DFT results

* Cd2Br3Cl [R-3m]: HSE theoretical E_gap 4.09 eV
* Hg3TeO6 [Ia-3]: r²SCAN theoretical E_gap 1.61 eV
* CaRh2B2 [Fddd]: r2SCAN+rVV10 theoretical E_gap 0.00 eV
* Rb2BeSiO4 [F-43m]: GW (G₀W₀@r2SCAN) theoretical E_gap 7.91 eV